Y<sub>5</sub>Cu<sub>2</sub>Te (I4/mcm, #140), V<sub>Y</sub><sup>×</sup>, 4c position, (x, y, z) = (0, 0, 0), yttrium-rich environment by r2SCAN -> unrelaxed formation energy 1.56 eV, change of net moment 0.0 μB
KOs2O6 (Fd-3m), neutral O vacancy, O-rich by r2SCAN -> unrelaxed formation energy 3.75 eV, change of net moment 0.1 μB
TiCoSi (Pnma, #62), V<sub>Ti</sub><sup>×</sup>, Ti-rich conditions by r2SCAN -> unrelaxed formation energy 4.13 eV, change of net moment -3.8 μB
pyrochlore lutetium stannate, V<sub>O</sub><sup>×</sup>, at (0.41, 0.12, 0.12), Wyckoff 48f, μ_O at the O-rich limit by r2SCAN -> unrelaxed formation energy 5.17 eV, change of net moment 0.0 μB